Simulation summary

r2SCAN run on AlAuLa (space group Imm2) finished: unscreened Drude plasma energy = 2.98 eV, minimum principal-axis bare plasma energy ħω_p,min = 2.67 eV, energy of the lowest-lying plasmon = 12.27 eV, solar absorptance at zero transmittance = 44 %, luminous transmittance of a 10 nm thick film = 25 %, spectral width of the indefinite-permittivity range = 0.00 eV